Calculated properties

With PBEsol, we obtain for a single W adatom on Ga-substituted Cu(100) (Ga in 1/4 of the top layer) (remark: not checked against measurements; the adatom is metastable, as it's lower once it enters or rearranges the surface; functionals disagree on its spin; the added element's arrangement is assumed) a hopping diffusion barrier in the easiest direction of 0.925 eV and a barrier for exchange with a surface atom of 0.298 eV.
With RPBE, we obtain for a single Hf adatom on Al(100) (remark: the same calculation in r2SCAN+rVV10 missed its lab check on barriers) a hopping diffusion barrier in the easiest direction of 0.715 eV and a barrier for exchange with a surface atom of 0.146 eV.
Calculations on one iridium atom adsorbed on a 1T-phase HfSe2 monolayer with HSE06//r²SCAN+rVV10 (remark: the same calculation in r2SCAN+rVV10 missed its lab check on barriers) yield a hopping diffusion barrier in the easiest direction of 0.370 eV.
With PBEsol, we obtain for a single Co adatom on Mo(110) with Cu in a quarter of its top layer (remark: not checked against measurements; functionals disagree on its spin; the added element's arrangement is assumed) a hopping diffusion barrier in the easiest direction of 0.762 eV and a barrier for exchange with a surface atom of 0.798 eV.